Simulation summary

compound; case; theory; remark; ionic contribution to the polarization based on formal charges [μC cm⁻²]
Ruddlesden-Popper Sr3Ti2O7 with 1 Sr replaced by Pb per 2 formula units; stress-free, space group P1, the ideal Ruddlesden-Popper cell's axes a ≤ b; DFT (PBEsol); "not checked against measurements; the cell is polar, so this may be a frozen ferroelectric's response; includes local shifts around the defects"; 7.6
perovskite SrTiO3 with 2 Ga for Ti and 1 O vacancy in 4 formula units; lowest arrangement found, stress-free, space group Amm2, pseudocubic axes a ≤ b ≤ c; DFT (PBEsol); "not checked against measurements; the cell is polar, so this may be a frozen ferroelectric's response; omits the quantum motion that keeps real SrTiO3 non-polar; includes local shifts around the defects"; 6.2
rutile-type TiO2 with 2 substitutional Al on the Ti sublattice and 1 vacancy on the O sublattice per 8-formula-unit cell; coherent epitaxial (101) film on SnO2, most stable of the arrangements tested, P1 structure, in the ideal rutile frame; DFT (PBEsol); "not checked against measurements; the cell is polar, so this may be a frozen ferroelectric's response; undoped rutile TiO2 comes out much too soft; includes local shifts around the defects"; 23.8
SrTiO3 crystallized in a perovskite lattice; (001) film at +0.5% biaxial strain, space group Ima2, pseudocubic axes a ≤ b; DFT-LDA; "not checked against measurements; the cell is polar, so this may be a frozen ferroelectric's response; its symmetry isn't settled; omits the quantum motion that keeps real SrTiO3 non-polar"; 8.5
rutile-type TiO2 with 1 substitutional B on the Ti sublattice and 1 interstitial H per 8-formula-unit cell; lowest-energy config. found, stress = 0, SG P1, ideal rutile axes, a ≤ b; DFT (PBEsol); "not checked against measurements; the cell is polar, so this may be a frozen ferroelectric's response; undoped rutile TiO2 comes out much too soft; includes local shifts around the defects"; 33.2